With BEEF-vdW on rescaled rev-vdW-DF2 geometries, we obtain for an interstitial carbon impurity just beneath the (10$\bar{1}$0) face of ruthenium (C areal density 1.4 nm⁻², energetically preferred site in the top 2.15 Å of the solid) (remark: the same calculation in rev-vdW-DF2 missed its lab check on pure metals) an energy of absorption of carbon with respect to gaseous CH$_4$ minus 2 H$_2$ (negative when exothermic) of 2.24 eV and an energy difference ΔE with respect to C at the surface adsorption site of 0.66 eV.
With a collision-limit estimate on CCSD(T)//PBE0-D3(BJ), we obtain for the gas-phase reaction Cu(nacnac)(PMe3) → Cu(nacnac) + PMe3 (nacnac: N,N'-dimethyl-2,4-pentanediiminato) (remark: not checked against measurements) a log10 of an upper bound on the high-pressure rate constant in s⁻¹ at 200 °C of 3.2, a log10 of an upper bound on the high-pressure rate constant in s⁻¹ at 300 °C of 5.9 and a log10 of an upper bound on the high-pressure rate constant in s⁻¹ at 400 °C of 7.7.
Calculations on interstitial Y in diamond cubic Si (Fd-3m) (charge +1, spin 1, about C3v symmetry, nucleus: Y with 10 Si at 2.56 to 2.87 Å, part of the defect and with the most spin) with DD-PBE0 on HSE06 geometries (remark: hardly checked against measurements for such a metal; the ground state is unsure; the orbital term is left out, and may be large; the isotropic part lacks core polarization) yield a ⁸⁹Y Fermi contact coupling a$_{iso}$ of -0.21 MHz and an anisotropic ⁸⁹Y hyperfine parameter b (A∥ = a + 2b) of 0.61 MHz.
Calculations on gaseous InH3(CO) (name: carbonyltrihydridoindium) with binary-encounter-Bethe (BEB) theory on Hartree-Fock orbitals with an ωB97M-V threshold (remark: not checked against measurements) yield a total cross section for ionization by electron impact at 100 eV of 7.81 Å², a total cross section for ionization by electron impact at 200 eV of 6.44 Å², a total cross section for ionization by electron impact at 500 eV of 3.98 Å² and a total cross section for ionization by electron impact at 1000 eV of 2.48 Å².
With PBE0-D3(BJ), we obtain for the gas-phase reaction GaCl(NMe2)2 → GaCl(NMe2) + NMe2 a r(Ga-N), leaving ligand, reactant geometry of 1.800 Å, a Σ(Wiberg-Mayer bond orders) to the leaving ligand of 0.96, a relaxed stretching force constant of the bond being broken of 389 N/m, a net Bader charge on the leaving group in the reactant of -0.51 e and a D$_e$ (frozen fragment geometries) of 305 kJ mol⁻¹.
With HSE06, we obtain for Hf at the Mg position in magnesia (most stable geometry for each charge state) (remark: the supercell may bias an open shell's anisotropy; a charge isn't stable at this strain; not checked against measurements) a defect level (+1/0) above E$_v$ with +2% biaxial strain in the (001) plane, in the energetically preferred orientation of 6.340 eV.
With transition-state theory on rev-vdW-DF2//r²SCAN+rVV10, we obtain for H2 adsorbed on a full inhibitor layer of (dimethylamino)trimethylsilane (bound by SiMe3(NMe2) + H* → SiC3H9* + C2H7N; 2.7 per nm²) on amorphous WO$_3$ surface bearing 4.1 OH groups per square nanometer, a model of the native oxide on W metal (cell footprint 1.46 nm²) (remark: r2SCAN+rVV10 missed its lab check on layers' densities and losses; one patch of a glass that a learned potential made) a log10 of the first-order rate constant for molecular desorption in s⁻¹ at 250 °C of 13.0, a log10 of the first-order rate constant for molecular desorption in s⁻¹ at 350 °C of 13.0 and a log10 of the first-order rate constant for molecular desorption in s⁻¹ at 450 °C of 12.9.
Calculations on an O vacancy defect paired with C at the O position in monoclinic hafnium dioxide (P2$_1$/c, monoclinic) (charge +1, spin 1/2, on the O site with 4 Hf at a mean 2.20 Å and the O site with 3 Hf at a mean 2.08 Å, about C1 symmetry, nucleus: O with 4 Hf at 2.13 to 2.31 Å, 2.65 Å from the atom with the most spin) with DD-PBE0 on HSE06 geometries (remark: this charge is never the stable one) yield an isotropic part of the ¹⁷O hyperfine tensor of -30.4 MHz, an electron–nuclear dipolar coupling constant T for ¹⁷O (A∥ = A$_{iso}$ + 2T) of -10.9 MHz and a N↑ − N↓ in the atom's Voronoi cell of 0.069 electrons.
With TASK, we obtain for YNi$_2$Ge$_2$ (I4/mmm, tetragonal) (remark: not checked against measurements) a G/A (ballistic) across (001) of 0.695 ×10¹⁵ S/m², a G/A (ballistic) across (100) of 0.624 ×10¹⁵ S/m², a G/A (ballistic) across (110) of 0.604 ×10¹⁵ S/m², a G/A (ballistic) across (101) of 0.659 ×10¹⁵ S/m², a G/A (ballistic) across (111) of 0.624 ×10¹⁵ S/m² and an orientation-averaged ballistic conductance per unit area of 0.663 ×10¹⁵ S/m².
With r²SCAN+rVV10, we obtain for the reaction PH3(g) → PH2* + H* (dissociative adsorption) at the two atoms of one dimer (bare Ge and bare Ge) on clean Si(001)-(2×1) with a top layer of Ge (cell cross-section 2.36 nm² parallel to the surface) a ΔE$_{ZPE}$ of the intrinsic activation barrier (adsorbed state → TS) of -0.10 eV, a ZPE(TS) − ZPE(separated reactants) of -0.02 eV, a change in zero-point energy on adsorption, before reaction of 0.09 eV and a ΔE$_{ZPE}$ of the product state, referenced to the separated reactants of 0.04 eV.
Calculations on the gas-phase dissociation Ru(EtCp)Et(CO)2⁺ → RuEt(CO)2⁺ + EtCp with ωB97M-V//ωB97X-D3(BJ) (remark: not checked against measurements) yield a dissociation energy D_0 of 3.29 eV.
With PBEsol ΔSCF on r²SCAN+rVV10 geometries, we obtain for an O atom (in C7H8OSi; bonded to C and Si; accepting an H bond from O) of the adsorbed product of the step O-H* + O-SiPh(OMe)2* → (O)2SiPh(OMe)* + MeOH (earlier: SiPh(OMe)3 binds at O-H and loses OMe as MeOH) on amorphous SiO$_2$ surface with OH at an areal density of 4.1 nm⁻² (adsorption density 0.69 nm⁻²) (remark: its lab check passed, but had no case like this; one small patch, and a learned potential made the glass; the surface is metastable, as it has a lower form; the product may have lower forms) a binding energy E$_b$ of the oxygen 1s level with respect to the vacuum level of the surface without adsorbates (calibrated to one measured line) of 538.41 eV and an O 1s core-level shift with respect to the substrate line of 0.25 eV.
Calculations on an In atom (bonded to 5 O; 2.63 Å from the defect) at interstitial H (charge +1; as a hydroxyl; nearest metals In at 2.6 Å, In at 2.6 Å, Ga at 2.8 Å, Zn at 3.4 Å and In at 3.5 Å) in amorphous InGaZnO4 of low density (4.75 g/cm³) with HSE06 on r²SCAN geometries (remark: such values missed their lab check, which had only other elements; a learned potential made the glass; the sign means little, as η is near 1) yield a ¹¹⁵In C_Q of -150 MHz.
Calculations on Cl at the C position in 3C-silicon carbide (F$\bar{4}$3m, cubic) (q = +1, defect density 1×10²⁰ cm⁻³, RTA at 300 K, without phonon-carrier scattering) with HSE06 (partly with r²SCAN force constants) + T-matrix and Boltzmann transport (remark: the same calculation in r2SCAN missed its lab check on dopants that give free carriers; the defect's scattering is probably a little low; may not be converged in the phonon mesh; from a small supercell, whose images affect the defect strongly) yield a phonon frequency at 50% cumulative lattice thermal conductivity of 2.2 THz and a mean free path below which phonons carry 50% of the heat of 2500 nm.
With transition-state theory with Eckart tunneling on PBE0-D3(BJ)//ωB97X-D3(BJ), we obtain for the gas-phase oxidative addition Ru(dmbd)(CO)2 + NH3 → RuH(dmbd)(NH2)(CO)2 (dmbd: 2,3-dimethylbutadiene) (remark: the same calculation in ωB97M-V missed its lab check on rates; may be far slower at low pressure) a decadic logarithm of the reaction rate constant in cm³ per molecule per second at 100 °C in the high-pressure limit of -25.1, a decadic logarithm of the reaction rate constant in cm³ per molecule per second at 200 °C in the high-pressure limit of -22.8, a decadic logarithm of the reaction rate constant in cm³ per molecule per second at 300 °C in the high-pressure limit of -21.2 and a decadic logarithm of the reaction rate constant in cm³ per molecule per second at 400 °C in the high-pressure limit of -20.0.
Calculations on the gas-phase DEA reaction SO$_2$Cl + e⁻ → SO$_2$⁻ + Cl with ωB97M-V//ωB97X-D3(BJ) (remark: not checked against measurements) yield a 0 K thermochemical threshold energy of -0.74 eV.
Calculations on the (243) surface of Rh (Fm-3m) (unreconstructed, vicinal to (111)) with PBEsol (remark: not checked against measurements) yield a WF of 4.9 eV. Experimentally, Rh (fcc, Fm-3m) has a work function of 4.75 eV (polycrystal).
Calculations on N(CH$_3$)$_2$ adlayer on the Mo(111) surface (1.2 nm² of surface per periodic cell) with optB88-vdW//rev-vdW-DF2 (remark: a forced packing, past saturation) yield an average formation energy ΔE$_{form}$ per adsorbed species at 6.7 adsorbates/nm², with gaseous CH$_4$, NH$_3$ and H$_2$ as references of 1.35 eV and an average formation energy ΔE$_{form}$ per adsorbed species at 7.5 adsorbates/nm², with gaseous CH$_4$, NH$_3$ and H$_2$ as references of 1.90 eV.
With B2GP-PLYP-D3(BJ)//ωB97X-D3(BJ), we obtain for the gas-phase dissociative electron attachment e⁻ + InH3(AsH3) → InH2(AsH3) + H⁻ (remark: not checked against measurements) a 0 K thermochemical threshold energy of 2.51 eV.
Calculations on gaseous CdBr2 (name: cadmium dibromide) with ωB97M-V//ωB97X-D3(BJ) yield a bromine 4p content of the orbital vacated by vertical electron removal of 98 % and an RMS radius of the vertically ionized orbital of 1.9 Å.
Calculations on (1-ethyl-1,4-cyclohexadiene)(ethylbenzene)ruthenium adsorbed on amorphous Si3N4 with 4.3 NH2 and 4.3 NH per nm² (1.16 nm² cell) with transition-state theory on optB88-vdW//r²SCAN+rVV10 (remark: not checked against measurements; crowded by its periodic images; one patch of a glass that a learned potential made; the slab has a lower form) yield an activation energy of non-dissociative desorption at 250 °C (Arrhenius) of 1.06 eV, a log10 of the first-order rate constant for molecular desorption in s⁻¹ at 150 °C of 5.5, a log10 of the first-order rate constant for molecular desorption in s⁻¹ at 250 °C of 7.9, a log10 of the first-order rate constant for molecular desorption in s⁻¹ at 350 °C of 9.5 and a log10 of the first-order rate constant for molecular desorption in s⁻¹ at 450 °C of 10.7.
Calculations on a surface Ti atom (bonded to 8 Si, and to C of the adsorbate; level with the adsorbate-free surface's top heavy atom) beside reacted SiHMe3 (split into C3H9Si (on Si and Ti) and H (on Si and Ti)) on bare, unpassivated (001) surface of the C54 polymorph of TiSi$_2$ (adsorption density 0.64 nm⁻²) with r²SCAN on r²SCAN+rVV10 geometries (remark: the thin slab distorts; the surface is metastable, as it has a lower form; other products may be lower) yield a ground-state Bader charge of Ti of 1.27 e and a Ti Bader charge (core-hole state, incl. hole charge) of 0.87 e.
Calculations on Ni diffusion along the Σ5 (210)[001] symmetric tilt grain boundary in fcc Cu with PBEsol (remark: the same calculation in r2SCAN missed its lab check) yield a Q along [1$\bar{2}$0] (formation + migration) of 0.95 eV.
With PBEsol on r²SCAN geometries, we obtain for Ca_Ir at the unstable stacking fault along the 1/6[11$\bar{2}$] slip path on (111) in iridium (Fm$\bar{3}$m, cubic) (remark: not checked against measurements) a ΔE$_{seg}$ (site adjacent to the fault plane, nearest position, negative = segregation favored) of -0.387 eV.
With PBEsol, we obtain for the band of the O-H stretch of OH bonded to two Zr (the higher in wavenumber of 2 such; one mode per cell) at the reacting site after the step O-H* + MoO2Cl2 → O-MoO2Cl* + HCl on hydroxylated ($\bar{1}$11) surface of monoclinic ZrO$_2$ with 4.5 bridging OH groups per nm² (cell covering 1.3 square nanometres) (remark: such values missed their lab check in r2SCAN+rVV10; the product may have lower forms) a harmonic frequency ω of 3743 cm-1.
With r²SCAN, we obtain for an O atom (bonded to 2 In and 2 Zn; 3.41 Å from the defect) at an O vacancy (charge 0; the missing O was bonded to 2 In and 2 Zn; nearest metals Zn at 1.7 Å, In at 2.0 Å, In at 2.1 Å, Zn at 2.4 Å and In at 3.2 Å) in amorphous phase of In-Ga-Zn-O with 1:1:2 cation stoichiometry (remark: such values missed their lab check; a learned potential made the glass) an oxygen-17 quadrupolar coupling C_Q of -3.36 MHz and a η (EFG) of 0.14.
With rev-vdW-DF2, we obtain for HI* + O* → OH* + I* on the silicon-terminated (112) surface of tetragonal MoSi$_2$ (remark: this method missed its lab check; the surface itself rearranges; the top lies below the separated reactants or products) an E$_a$ relative to separately adsorbed reactants of -0.02 eV.
Calculations on H$_2$S on hydroxyl-covered β-Ga$_2$O$_3$(010), terminal OH density 5.8 nm⁻², bridging OH density 5.8 nm⁻² (adsorbed as the whole molecule, 0.73 per square nanometre) with RPA@PBEsol//r²SCAN+rVV10 (remark: not checked against measurements) yield an adsorption energy (negative if bound) of -0.37 eV.
With r²SCAN with half a core hole, we obtain for the mean spectrum of 32 random O atoms in amorphous In-Ga-Zn oxide (In:Ga:Zn = 4:1:1) (defect-free, 1 eV broadening, energy scale calibrated to ZnO's measured peak) (remark: such values missed their lab check; a learned potential made the glass) an O K-edge absorption onset at a cross section of 0.25 Mb of 531.63 eV, a center of gravity of the O K-edge absorption from 528 to 548 eV of 538.57 eV, an O K-edge XAS peak position (1st of 2 peaks) of 534.1 eV and an E$_{peak}$ (O K-edge XAS, 2nd of 2 peaks) of 537.8 eV.
With PBEsol ΔSCF on HSE06 geometries, we obtain for an O atom (bonded to 4 Hf at 2.11 to 2.33 Å; 6.0 Å into the amorphous HfO2 from the interface) in a stack of amorphous HfO$_2$ film on amorphous InGa$_3$Zn$_2$O$_8$ (remark: atoms' shifts narrowly missed their lab check; one small model of the interface; includes this model's interface dipole) a core-level shift (CLS) of O 1s from its mean binding energy at interior sites of the amorphous InGa$_3$Zn$_2$O$_8$ of -0.97 eV, an initial-state component of the oxygen 1s chemical shift from the mean peak position inside the amorphous InGa$_3$Zn$_2$O$_8$ of -0.97 eV and a final-state term of ΔE$_B$(O 1s) relative to the mean line inside the a-InGa$_3$Zn$_2$O$_8$ of 0.00 eV.
With ωB97M-V//ωB97X-D3(BJ), we obtain for the gas-phase dissociation Te(NMe2)(OH)⁻ → Te(NMe2)⁻ + OH (remark: not checked against measurements) a dissociation energy D_0 of 1.73 eV.
With r²SCAN+rVV10, we obtain for a freestanding Al$_2$O$_3$ thin film with (001) surfaces and 6 cation layers derived from the bulk θ structure (C2/m) (indexing cell 11.8 × 2.9 × 5.6 Å, surface cell 2×1, NH$_3$ coverage per face: 1 per 34 Å²) (remark: not checked against measurements) a surface energy (mean of both faces, relative to the crystal and free NH3 at 0 K) of 1.3 J m⁻², an energy with respect to the bulk α phase (corundum, R$\bar{3}$c) and gas-phase NH$_3$ at 0 K of 316.7 meV per cation, an energy of the crystal that it was cut from relative to the bulk α (corundum, R-3c) phase of 76.9 meV per cation and a reaction energy per NH$_3$ taken up by the bare film (negative if exothermic) of -2.940 eV.